At the RPBE//rev-vdW-DF2 level, CHCHC adsorbate on Al-terminated γ-TiAl (110) (remark: the same calculation in rev-vdW-DF2 missed its lab check) shows a ΔEf [CH4(g)/H2(g) reference] of 4.37 eV.
At the optB88-vdW//rev-vdW-DF2 level, CH3CCHCCH adsorbed on the Al/Ir-terminated IrAl(110) surface (remark: the same calculation in rev-vdW-DF2 missed its lab check) shows a ΔEf [CH4(g)/H2(g) reference] of 5.18 eV.
According to RPBE//rev-vdW-DF2, CHNH2 adsorbed on Co/Si-terminated CoSi2(110) (remark: the same calculation in rev-vdW-DF2 missed its lab check) has a formation energy relative to CH4(g), NH3(g) and H2(g) of 1.54 eV.
At the rev-vdW-DF2 level, CH3O(ads) on nitrogen-terminated ε-TaN(10-11) (remark: this method missed its lab check) shows a formation energy relative to CH4(g), H2O(g) and H2(g) of -1.16 eV.
At the DFT-r2SCAN level, the N-for-O substitution in amorphous In-Ga oxide with 1 In to every 2 Ga (O site originally coordinated by Ga (1.82 Å) and two In (2.10, 2.21 Å), EF at the CBM, referenced to ½N2 and ½O2) (remark: a learned potential made the glass; not checked against measurements, and a related check on crystals missed; a single hole may be bound too weakly; one site in one model) shows an energy required to form the defect in charge state 0 of 4.51 eV.
According to r2SCAN+rVV10//rev-vdW-DF2, adsorbed cyclic CH(SiH2)CHCHCHCH on the CoSi(100) surface exposing both Co and Si (remark: the same calculation in rev-vdW-DF2 missed its lab check; the slab's lower magnetic state isn't used) has a formation energy relative to SiH4(g), CH4(g) and H2(g) of 3.81 eV.
According to RPBE//rev-vdW-DF2, Ti(CH3CH(CH3)O)3(CH3C(CH3)O) adsorbed on N/Ti-terminated TiN(100) (remark: the same calculation in rev-vdW-DF2 missed its lab check) has a formation energy taking Ti(s), CH4(g), H2O(g) and H2(g) as the reference states of 7.63 eV.
According to optB88-vdW//rev-vdW-DF2, the cyclic fragment cyclo[CH2CH2CH2CH2CH2CH2CH2CH] on the Si-terminated PtSi(011) slab (cell axes b < a < c) (remark: the same calculation in rev-vdW-DF2 missed its lab check) has a ΔEf [CH4(g)/H2(g) reference] of 4.44 eV.
At the optB88-vdW//rev-vdW-DF2 level, Ru(CH3)Cl(CO)3 adsorbed on Ru(0001) (remark: the same calculation in rev-vdW-DF2 missed its lab check) shows a formation energy w.r.t. Ru(s) + CH4(g) + H2O(g) + HCl(g) + H2(g) of 2.58 eV.
According to optB88-vdW//rev-vdW-DF2, SiH3SiH2 adsorbed on Si-terminated C49-TiSi2(021) (axes a < c < b) (remark: the same calculation in rev-vdW-DF2 missed its lab check) has a ΔEf [SiH4(g)/H2(g) reference] of -0.89 eV.
At the DFT-r2SCAN level, F on O's site in amorphous In-Zn oxide (In:Zn = 1:3) (at an O site originally bonded to Zn at 1.93 Å, Zn at 1.96 Å, In at 2.17 Å, Zn at 2.19 Å, Fermi level at the conduction band minimum, against ½F2 and ½O2) (remark: a learned potential made the glass; not checked against measurements; one site in one model; in a larger cell the conduction band may take its electrons) shows an energy required to form the defect in charge state -1 of 0.76 eV.
At the DD-PBE0 level, nitrogen substituting for oxygen in amorphous InGaZnO4 generated with a cooling rate of 3 K/ps (at an O site with original bond lengths of 1.84 and 1.86 Å (Ga–O) and 2.20 Å (In–O), EF at the CBM, relative to ½N2 and ½O2) (remark: a learned potential made the glass; not checked against measurements, and a related check on crystals missed; one site in one model; includes a lasting rearrangement of the glass) shows an energy required to form the defect in charge state +1 of 6.37 eV.
At the r2SCAN+rVV10//rev-vdW-DF2 level, Ru(PF3)3 on the Al-terminated (100) surface of RuAl (remark: the same calculation in rev-vdW-DF2 missed its lab check; some starts fell apart, so it may be short-lived) shows a formation energy taking Ru(s), HF(g), PH3(g) and H2(g) as the reference states of -9.27 eV.
According to RPBE//rev-vdW-DF2, AlCl3I on the Al-terminated (110) surface of Al3Ti (remark: the same calculation in rev-vdW-DF2 missed its lab check; some starts fell apart, so it may be short-lived) has a formation energy taking Al(s), HCl(g), HI(g) and H2(g) as the reference states of -4.67 eV.
At the optB88-vdW//rev-vdW-DF2 level, Sc(CH3)Br2 adsorbed on Al/Sc-terminated Al3Sc(111) (remark: the same calculation in rev-vdW-DF2 missed its lab check) shows a formation energy taking Sc(s), HBr(g), CH4(g) and H2(g) as the reference states of -5.14 eV.
At the HISS level, F interstitial in amorphous In-Ga-Zn-O (In:Ga:Zn = 2:2:1) (fluoride site at q = -1, F–Ga bond lengths 1.96 and 2.15 Å, Fermi level at the CBM, referenced to ½F2) (remark: a learned potential made the glass; not checked against measurements; one site in one model) shows an energy required to form the defect in charge state -1 of -3.41 eV.
At the r2SCAN+rVV10//rev-vdW-DF2 level, Mo(CH3C(CH2)(CH3)N) adsorbed on Mo/N-terminated β-Mo2N(001) (remark: the same calculation in rev-vdW-DF2 missed its lab check) shows a formation energy taking Mo(s), CH4(g), NH3(g) and H2(g) as the reference states of 4.00 eV.
At the RPBE//rev-vdW-DF2 level, a self-adatom on Ir(111) precovered with 3.9 I atoms nm⁻² (surface cell area 1.03 nm²) (remark: the same calculation in rev-vdW-DF2 missed its lab check on clean surfaces) shows a ΔE_form vs. Ir(s) of 1.33 eV and a change in adsorption energy relative to the clean surface (positive = weaker binding) of -0.39 eV.
At the HISS level, the N_O defect in a-In-Ga-Zn-O with a cation ratio of In:Ga:Zn = 1:4:1 (at an O site with original bond lengths of 1.87 and 2.10 Å (Ga–O) and 2.18 Å (In–O), EF at the CBM, relative to ½N2 and ½O2) (remark: a learned potential made the glass; not checked against measurements, and a related check on crystals missed; a single hole may be bound too weakly; one site in one model) shows an energy required to form the defect in charge state 0 of 4.29 eV.
At the r2SCAN+rVV10//rev-vdW-DF2 level, Hf(HBr)(NH) adsorbed on the Hf/N-terminated HfN(100) surface (remark: the same calculation in rev-vdW-DF2 missed its lab check; the program warned about an electronic state; a pose with a barely broken bond is lower; some starts fell apart, so it may be short-lived) shows a formation energy taking Hf(s), HBr(g), NH3(g) and H2(g) as the reference states of -0.72 eV.
According to DFT-r2SCAN, an O vacancy that has trapped two H in amorphous In–Ga–Zn oxide of composition In:Ga:Zn = 5:1:6 (averaged over sites, Fermi level at EC, chemical potentials from ½O2 and ½H2) (remark: a learned potential made the glass; not checked against measurements; some of its traps are shallow in r2SCAN, and may ionise in a larger cell) has an energy required to form the defect in charge state 0 of 3.51 eV.
According to DD-PBE0, N on O's site in amorphous Ga2O3 (mean over sites, Fermi level at the conduction band minimum, against ½N2 and ½O2) (remark: a learned potential made the glass; not checked against measurements, and a related check on crystals missed; a single hole may be bound too weakly) has an energy required to form the defect in charge state 0 of 4.71 eV.
At the r2SCAN+rVV10//rev-vdW-DF2 level, adsorbed cyclic CH(SiCl)CHCHCHCH on the NiSi(111) surface exposing both Ni and Si (remark: the same calculation in rev-vdW-DF2 missed its lab check) shows a ΔEf [HCl(g)/SiH4(g)/CH4(g)/H2(g) reference] of 3.68 eV.
At the r2SCAN+rVV10//rev-vdW-DF2 level, CH3NCCH adsorbed on Al/Co-terminated CoAl(110) (remark: the same calculation in rev-vdW-DF2 missed its lab check; the slab's lower magnetic state isn't used) shows a formation energy relative to CH4(g), NH3(g) and H2(g) of 3.59 eV.